Simulation summary

Calculations on H_i in V2Ca2O7 (space group C2/m) with r²SCAN with HSE06 band edges yield a number of unpaired electrons in the +1 charge state of 0.00 and a number of unpaired electrons in the 0 charge state of 1.
Calculations on Na on Rb's site in RbNaS (space group P4/nmm) with r²SCAN+rVV10 with HSE06 band edges yield a number of unpaired electrons in the +1 charge state of 1 and a number of unpaired electrons in the 0 charge state of 0.00.
Calculations on v_O in KSnO5P (space group Pna21) (4a (0.24, 0.54, 0.68)) with r²SCAN with HSE06 band edges yield a number of unpaired electrons in the +2 charge state of 0.00, a number of unpaired electrons in the 0 charge state of 0.00, a number of unpaired electrons in the -1 charge state of 1 and a number of unpaired electrons in the -2 charge state of 0.00.
With r²SCAN with HSE06 band edges, we obtain for Li on Sr's site in SrBe3O4 (space group P-62c) (remark: further charges may be stable) a number of unpaired electrons in the 0 charge state of 1 and a number of unpaired electrons in the -1 charge state of 0.00.
Calculations on Li_Cd in ordered Mg0.5Cd0.5Te (space group P-4m2) with r²SCAN+rVV10 with HSE06 band edges (remark: further charges may be stable) yield a number of unpaired electrons in the 0 charge state of 1 and a number of unpaired electrons in the -1 charge state of 0.00.
With r²SCAN with HSE06 band edges, we obtain for In on Ca's site in CaIn2S4 (space group Cccm) a number of unpaired electrons in the +1 charge state of 0.00, a number of unpaired electrons in the 0 charge state of 1 and a number of unpaired electrons in the -1 charge state of 0.00.
With r²SCAN with HSE06 band edges, we obtain for v_Ge in wurtzite-stannite CdCu2GeS4 (space group Pmn21) a number of unpaired electrons in the +2 charge state of 0.00, a number of unpaired electrons in the +1 charge state of 1, a number of unpaired electrons in the 0 charge state of 0.00, a number of unpaired electrons in the -1 charge state of 3 and a number of unpaired electrons in the -2 charge state of 2.
With r²SCAN with HSE06 band edges, we obtain for S_i in sulvanite VCu3S4 (space group P-43m) a number of unpaired electrons in the +1 charge state of 1, a number of unpaired electrons in the 0 charge state of 0.00 and a number of unpaired electrons in the -1 charge state of 1.
With r²SCAN with HSE06 band edges, we obtain for Be vacancy in BaBe2Si2O7 (space group Pmn21) (remark: further charges may be stable) a number of unpaired electrons in the +3 charge state of 1, a number of unpaired electrons in the +2 charge state of 0.00, a number of unpaired electrons in the 0 charge state of 0.00, a number of unpaired electrons in the -1 charge state of 1 and a number of unpaired electrons in the -2 charge state of 0.00.
With r²SCAN with HSE06 band edges, we obtain for Hf_Ca in HfCa2O4 (space group Pbam) (remark: further charges may be stable) a number of unpaired electrons in the +2 charge state of 0.00 and a number of unpaired electrons in the +1 charge state of 1.
Calculations on Si_Hf in monoclinic HfO2 (space group P21/c) with r²SCAN with HSE06 band edges yield a number of unpaired electrons in the -2 charge state of 0.00.
With r²SCAN+rVV10 with HSE06 band edges, we obtain for H_i in TiHf2S6 (space group C2/m) (remark: further charges may be stable) a number of unpaired electrons in the +1 charge state of 0.00 and a number of unpaired electrons in the 0 charge state of 1.
Calculations on Sr_i in ordered SrSe0.75S0.25 (space group R-3m) with r²SCAN+rVV10 with HSE06 band edges (remark: further charges may be stable) yield a number of unpaired electrons in the +2 charge state of 0.00 and a number of unpaired electrons in the +1 charge state of 1.
With r²SCAN with HSE06 band edges, we obtain for Li on Mg's site in MgSeO3 (space group Pnma) (remark: further charges may be stable) a number of unpaired electrons in the 0 charge state of 1 and a number of unpaired electrons in the -1 charge state of 0.00.
Calculations on N on O's site in BaSO4 (space group Pnma) (site 4c at 0.41 0.25 0.89) with r²SCAN with HSE06 band edges yield a number of unpaired electrons in the +3 charge state of 0.00, a number of unpaired electrons in the +2 charge state of 1, a number of unpaired electrons in the +1 charge state of 0.00, a number of unpaired electrons in the 0 charge state of 1 and a number of unpaired electrons in the -1 charge state of 0.00.
With r²SCAN with HSE06 band edges, we obtain for Cl_Se in RuAsSe (space group P21) (2a (0.35, 0.88, 0.88)) (remark: further charges may be stable) a number of unpaired electrons in the +1 charge state of 0.00 and a number of unpaired electrons in the 0 charge state of 1.